| Crystal | Space group | Functional | Result |
|---|---|---|---|
| InRu4Zr3 | R-3m | DFT-r2SCAN | Zr 4d electron count per atom (filled states) 2.9; centre of gravity of the occupied Zr 4d states with respect to the Fermi energy -2.48 eV; Ru 4d electron count per atom (filled states) 7.4; centre of gravity of the occupied Ru 4d states with respect to the Fermi energy -2.12 eV; In 5s electron count per atom (filled states) 1.1; centre of gravity of the occupied In 5s states with respect to the Fermi energy -6.39 eV |
| CuNdSb2 | P4/nmm | DFT-r2SCAN | imaginary dielectric function ε_2 (interband only) at 0.5 eV 21; imaginary dielectric function ε_2 (interband only) at 0.75 eV 22; imaginary dielectric function ε_2 (interband only) at 1 eV 18; imaginary dielectric function ε_2 (interband only) at 1.25 eV 14; imaginary dielectric function ε_2 (interband only) at 1.5 eV 15; imaginary dielectric function ε_2 (interband only) at 2 eV 16 |
| HfN8Na4U3 | R-3m | DFT-r2SCAN | energy separation to the next valence band of the same spin 0.00 eV |
| AsDyORu | P4/nmm | DFT-r2SCAN | stiffness coefficient c11 221 GPa; stiffness coefficient c12 107 GPa; stiffness coefficient c13 80.8 GPa; stiffness coefficient c33 130 GPa; stiffness coefficient c44 39.9 GPa; stiffness coefficient c66 105 GPa |
| HfOZr2 | Pnna | DFT-r2SCAN | magnitude of C_Q(Zr) 11.4 MHz; highest NQR transition frequency for Zr 3.08 MHz; V_zz(O) -0.58 ×10²¹ V/m²; η_Q(O) 0.72; magnitude of C_Q(O) 0.361 MHz; highest NQR transition frequency for O 0.100 MHz |
| Hf3O8Zr | I-42m | DFT-r2SCAN | Bader volume averaged over Hf sites 9.8 Å3; Bader volume averaged over Zr sites 9.8 Å3; Bader volume averaged over O sites 11.8 Å3 |
| Al2CFeTa3 | Fd-3m | DFT-r2SCAN | maximum spin moment within an atomic sphere 1.84 μB; average spin splitting in the highest 1 eV of occupied states 0.082 eV; avg. spin splitting (CBM to CBM + 1 eV) 0.073 eV; max. current spin polarization P_max 15 %; energy of the most stable non-altermagnetic spin configuration with respect to the most stable altermagnetic one 43 meV per magnetic atom |
| Ba2BiO11V3 | P21/c | r²SCAN shifted to the HSE06 gap | refractive index along the b axis at 589 nm 2.07; index of refraction along c at a wavelength of 589 nm 2.10; refractive index at 589 nm normal to the bc plane 2.15 |
| Au2LaSn | Fm-3m | DFT-r2SCAN | intraband plasma frequency 6.23 eV; √⟨v_F²⟩ 9.58 ×10⁵ m/s; ρλ 12.4 ×10⁻¹⁶ Ω m² |
| As3Cd2KMg2 | R-3m | r²SCAN+rVV10 | bulk-to-shear modulus ratio 1.53; speed of longitudinal sound waves 4.17 km s⁻¹; v_t 2.46 km s⁻¹; Debye velocity 2.73 km s⁻¹; Debye temperature θ_D 277 K; minimum lattice thermal conductivity κ_min 0.59 W/(m·K) |
| Rb6H2ICl3 | C2/m | r²SCAN+rVV10 shifted to the HSE06 gap | absorption threshold for vertical transitions at α = 1 μm⁻¹ 4.76 eV; calculated absorption onset relative to the band gap 0.35 eV; absorption threshold for vertical transitions at α = 10 μm⁻¹ 4.87 eV; absorption coefficient at 589 nm from direct transitions 0.00 per μm; ideal solar cell efficiency for a 0.5 μm thick absorber with direct absorption only 0.0 % |
| Ba4GeI3 | P2/c | r²SCAN+rVV10 | V_zz(Ge) 0.95 ×10²¹ V/m²; η_Q(Ge) 0.81; magnitude of C_Q(Ge) 4.48 MHz; highest NQR transition frequency for Ge 0.706 MHz |
| RbCaAlS3 | Cmcm | DFT-HSE06 | calculated minimum vertical gap between the valence and conduction bands 3.62 eV; calculated band gap including spin-orbit coupling 3.62 eV |
| Ba2AgAu3Al4 | P-4m2 | DFT-r2SCAN | calculated band gap including spin-orbit coupling 0.00 eV |
| BaF6SnV | P1 | r²SCAN+U | on-site magnetic moment m_V 2.21 μB |
| Cl8Pa2Tl | P-1 | r²SCAN+rVV10 | V_zz(Tl) -5.24 ×10²¹ V/m²; η_Q(Tl) 0.41 |
| MgAuGa | Pnma | DFT-r2SCAN | real part of the relative permittivity at 633 nm -8.4; ε_2 at 633 nm 13 |
| GaSn3Sr4 | Pmm2 | DFT-r2SCAN | ρλ product along the least favorable axis 463 ×10⁻¹⁶ Ω m² |
| CuPbSe3Tb | Pnma | DFT-r2SCAN | Pb 6s electron count per atom (filled states) 2.0; normalized first moment of the occupied Pb 6s projected density of states about the VBM -7.79 eV; Pb 6p electron count per atom (filled states) 1.5; Tb 5d electron count per atom (filled states) 1.9; Cu 3d electron count per atom (filled states) 9.7; normalized first moment of the occupied Cu 3d projected density of states about the VBM -1.88 eV |
| AgBr8KSc2 | P2/m | r²SCAN+rVV10 | NN Sc–Br separation 2.59 Å; NN Ag–Br separation 2.82 Å; NN K–Br separation 3.04 Å |
| Pd4ScZr3 | I4/mmm | DFT-r2SCAN | ρλ product along the least favorable axis 13.8 ×10⁻¹⁶ Ω m² |
| CeN6Pu2U3 | C2/m | DFT-r2SCAN | mean atomic volume 15 A^3/atom |
| C8H24Cl6N2Re | Fm-3m | r²SCAN+rVV10 | N 2p electron count per atom (filled states) 2.3; normalized first moment of the occupied N 2p projected density of states about the VBM -6.65 eV; H 1s electron count per atom (filled states) 0.6; normalized first moment of the occupied H 1s projected density of states about the VBM -5.71 eV; Re 5d electron count per atom (filled states) 4.9; normalized first moment of the occupied Re 5d projected density of states about the VBM -2.82 eV |
| Nb2Pt6Ru | C2/m | DFT-r2SCAN | intraband plasma frequency 3.62 eV; √⟨v_F²⟩ 3.75 ×10⁵ m/s; ρλ 15.1 ×10⁻¹⁶ Ω m²; plasma frequency along the direction where it is lowest 3.43 eV; maximum plasma frequency 3.79 eV; best-axis ρλ 14.1 ×10⁻¹⁶ Ω m² |
| AlC2GeMn4 | P-6m2 | DFT-r2SCAN | V_zz(Al) -2.57 ×10²¹ V/m²; η_Q(Al) 0.00; magnitude of C_Q(Al) 9.11 MHz; highest NQR transition frequency for Al 2.73 MHz; V_zz(Ge) -15.4 ×10²¹ V/m²; η_Q(Ge) 0.00 |
| Ti8PdAg3 | P4/mmm | DFT-r2SCAN | real part of the relative permittivity at 633 nm -1.3; ε_2 at 633 nm 30 |
| K3PaS6Sr2 | C2/m | r²SCAN+rVV10 shifted to the HSE06 gap | absorption threshold for vertical transitions at α = 1 μm⁻¹ 3.74 eV; calculated absorption onset relative to the band gap 0.29 eV; absorption threshold for vertical transitions at α = 10 μm⁻¹ 3.80 eV; absorption coefficient at 589 nm from direct transitions 0.00 per μm; ideal solar cell efficiency for a 0.5 μm thick absorber with direct absorption only 0.8 % |
| BiIn2Sn | P4mm | r²SCAN+rVV10 | lightness (L*) 94; CIELAB a* -1; yellowness (b*) -1; C* (CIELAB color) 1 |
| Rh4TiZr3 | P4/mmm | DFT-r2SCAN | Bader volume averaged over Zr sites 13.7 Å3; Bader volume averaged over Ti sites 9.4 Å3; Bader volume averaged over Rh sites 21.0 Å3 |
| O13Sr2Ti6 | C2/m | r²SCAN+U | stiffness coefficient c46 11.9 GPa |
| CoGa2Ti2 | I41/amd | DFT-r2SCAN | spontaneous magnetization 0.097 T; spin polarization of the density of states at the Fermi level 23 % |
| BaCuF5 | Immm | r²SCAN shifted to the HSE06 gap | a-axis refractive index at 589 nm 1.50; refractive index along the b axis at 589 nm 1.85; index of refraction along c at a wavelength of 589 nm 1.86 |